compound & symmetry & case & measured & theory & remark & result \\
\hline
Ba2ZnAgN & #123 & - & - & optB88-vdW & - & volume 26.1 Å³ per atom \\
La4Sc & R-3m & at 1 GPa & - & DFT-PBEsol & - & lowest optical phonon at the zone centre (negative if imaginary) 29.90 cm⁻¹ \\
pyrite-type germanium dioxide & - & - & GeO2 (phase not stated): formation enthalpy = -131.7 kcal/mol (298 K) & DFT (r2SCAN) & - & formation energy -1.58 eV per atom \\
Sc2RhPd & Fm-3m & - & - & SG4 & - & density of states within about 0.2 eV of the Fermi level 0.557 states/eV per atom; mean Fermi velocity 5.923 10⁵ m/s; Drude plasma energy (mean over directions) 5.714 eV; resistivity times mean free path, ρλ (mean over directions) 9.581 10⁻¹⁶ Ω m² \\
HfZr4S3Se7 & P3m1 & +3% uniaxial strain along [11-20] & - & rVV10 & without LO-TO splitting & highest zone-center phonon 296 cm⁻¹ \\
Zr4InO2S & #187 & - & - & SevenNet-0 (machine-learned potential) & - & elastic constant C44 42.38 GPa; Poisson's ratio (Hill average) 0.350; longitudinal speed of sound in a polycrystal 5.313 km/s; transverse speed of sound in a polycrystal 2.553 km/s; elastic Debye temperature 336.7 K \\
Sr2SnF8 & C2/m & - & - & DFT (LDA) & - & volume 14.8 Å³ per atom \\
SrCaPtAu & #216 & - & - & DFT-PBEsol & - & phonon-limited resistivity at 300 K 13.6 μΩ cm \\
AlInSiS & #9 & - & - & mBEEF & - & volume 24.3 Å³ per atom \\
InYScAl & #216 & - & - & hybrid DFT (HSE06) & - & density of states within about 0.2 eV of the Fermi level 0.361 states/eV per atom; mean Fermi velocity 4.577 10⁵ m/s \\
AuRhSe2 & R-3m & - & - & PET-OMAD-S (machine-learned potential) & without LO-TO splitting & highest zone-center phonon 284 cm⁻¹ \\
ordered NaIn0.5Ga0.5S2 & #121 & - & - & hybrid DFT (HSE06) & - & volume 24.9 Å³ per atom \\
Lu4SnN2S & #187 & - & - & vdW-DF2 & - & density of states within about 0.2 eV of the Fermi level 0.323 states/eV per atom \\
tin selenide (SnSe) & #156 & - & SnSe (Pnma): band gap = 0.9 eV (approximate) & rev-vdW-DF2 & - & computed band gap 0.00 eV \\
SrAg2GaZn & #44 & - & - & DFT-PBEsol & - & bulk modulus 62 GPa \\
W2TiC3 & I4/mmm & - & - & vdW-DF2 & - & density of states within about 0.2 eV of the Fermi level 0.450 states/eV per atom \\